Computed values

diffusion of the Al self-interstitial along the coincidence interface of IrAl(110) with Ta-terminated WC-type TaN(0001) (matched at 9:16 surface cells, rotated by 5.9°, TaN strained by -0.4% and -4.2%) was studied in RPBE (remark: the same calculation in r2SCAN missed its lab check; an idealized interface), where its migration barrier in the easiest direction minus the bulk's, plus the segregation energy equals -2.27 eV.
diffusion of the Si self-interstitial along the (114)[1-10] symmetric tilt grain boundary in C11b MoSi2 was studied in GGA-PBEsol (remark: not checked against measurements), where its migration barrier in the easiest direction minus the bulk's, plus the segregation energy equals -3.39 eV.